According to DFT-r2SCAN, a neutral missing Se atom (V_Se) in a sheet of ordered AlTe0.25Se0.25S0.5 (32-atom host supercell, chemical potentials taken from the elemental phases) has an E<sub>form</sub> of 3.86 eV. According to DFT-HSE06, Sn<sub>2</sub>STe (11-20) (space group #166) (thickness t = 8.5 Å) has an ionization potential (IP) of 4.74 eV.